First-principles data

ZnAlGaSe2Te2 (space group C2) by DFT-HSE06 (remark: doubtful: it includes the strain energy of another functional's geometry) -> formation energy from the elements -0.69 eV atom⁻¹
BiSnIn (space group Cm, #8) by PET-OMat-S (machine-learned potential) -> formation energy from the elements 0.06 eV atom⁻¹
Cu₅Si (space group P6̄2m, #189) by RPA@r²SCAN -> formation energy from the elements -0.03 eV atom⁻¹
In₄BaSb₂ (space group C2/m, #12) by DFT-PBEsol -> formation energy from the elements -0.29 eV atom⁻¹
InAg₃AuNi (space group P6̄m2, #187) by DFT-PBEsol -> formation energy from the elements 0.03 eV atom⁻¹
AgAu (space group Pmma) by MACE-MPA-0 (machine-learned potential) -> formation energy from the elements -0.05 eV atom⁻¹; vs experiment: Ag0.5Au0.5 (alloy, Fm-3m): formation enthalpy = -0.95 kcal/mol, or -0.0412 eV/atom (solid solution)
Ti₂Br₅F (space group Amm2, #38) by r²SCAN+D3(BJ) -> formation energy from the elements -1.91 eV atom⁻¹
Ta5Cr (space group P-3m1) by MACE-MPA-0 (machine-learned potential) -> formation energy from the elements 0.06 eV atom⁻¹
AgAsF₄ (space group P4/mmm, #123) by DFT-PBEsol -> formation energy from the elements -1.49 eV atom⁻¹
Zn₂Cd₅Se₇ (space group R3m, #160) by optPBE-vdW (remark: doubtful: it includes the strain energy of another functional's geometry) -> formation energy from the elements -0.61 eV atom⁻¹
AlAu₃ (space group I4/mcm, #140) by DFT-r2SCAN (remark: doubtful: it includes the strain energy of another functional's geometry) -> formation energy from the elements -0.20 eV atom⁻¹
Ni₄Ti (space group R3̄m, #166) by DFT-r2SCAN -> formation energy from the elements 0.04 eV atom⁻¹
SnCu₂Cs₂Te₄ (space group C222, #21) by DFT-PBEsol -> formation energy from the elements -0.45 eV atom⁻¹
Co₄VMg₃ (space group R3̄m, #166) by DFT-PBEsol -> formation energy from the elements 0.08 eV atom⁻¹
ReTa₂S₆ (space group Cm, #8) by vdW-DF-C09 -> formation energy from the elements -1.33 eV atom⁻¹
ordered SnS₁.₂₅Se₀.₅Te₀.₂₅ (space group P3m1, #156) by DFT (LDA) (remark: doubtful: it includes the strain energy of another functional's geometry) -> formation energy from the elements -0.42 eV atom⁻¹
C₄H₉Cl₂F₃O₃PTeSb (space group P2₁/c, #14) by MS-PBEl (remark: doubtful: it includes the strain energy of another functional's geometry) -> formation energy from the elements -0.60 eV atom⁻¹
Zn₂SnPbTe₄ (space group P3m1, #156) by DFT-HSE06 -> formation energy from the elements -0.36 eV atom⁻¹
CdAg₂SiS₄ (space group I4̄2m, #121) by DFT-r2SCAN -> formation energy from the elements -0.57 eV atom⁻¹
TiZr₄C₂Se (space group P6̄m2, #187) by DFT-HSE06 -> formation energy from the elements -0.91 eV atom⁻¹
Co₁₀TiTa (space group Pmmm, #47) by DFT-PBEsol -> formation energy from the elements -0.14 eV atom⁻¹
ZnAuLaCa (space group F4̄3m, #216) by PET-OMAD-S (machine-learned potential) -> formation energy from the elements -0.57 eV atom⁻¹
Al₄Ir₂Fe (space group P4₂/mmc, #131) by BEEF-vdW -> formation energy from the elements -0.63 eV atom⁻¹
Sn₂CdPbTeSe₃ (space group C2, #5) by DFT-PBEsol -> formation energy from the elements -0.41 eV atom⁻¹
La2Pt3Pd4 (space group Fmmm) by DFT-HSE06 (remark: doubtful: it includes the strain energy of another functional's geometry) -> formation energy from the elements -0.95 eV atom⁻¹
Fe3Co5Pd2 (space group P3m1) by PET-OMat-S (machine-learned potential) -> formation energy from the elements 0.09 eV atom⁻¹
ordered CdS₀.₂₅Se₀.₂₅Te₀.₅ (space group P4̄m2, #115) by DFT-PBEsol -> formation energy from the elements -0.46 eV atom⁻¹
HgNi₂Co (space group P4/mmm, #123) by PET-OMat-S (machine-learned potential) -> formation energy from the elements 0.22 eV atom⁻¹
ordered Cd₀.₆₂₅Hg₀.₃₇₅Se₀.₇₅Te₀.₂₅ (space group R3m, #160) by PET-MAD-S 1.6 (machine-learned potential) -> formation energy from the elements -0.52 eV atom⁻¹
BaMgAg2Nb2O8 (space group P-3) by SevenNet-0 (machine-learned potential) -> formation energy from the elements -2.14 eV atom⁻¹
Ba2IrHgN (space group P4/mmm) by MACE-MPA-0 (machine-learned potential) -> formation energy from the elements -0.46 eV atom⁻¹
Fe3Ir4 (space group I4/mmm) by DFT-PBEsol (remark: doubtful) -> formation energy from the elements 0.01 eV atom⁻¹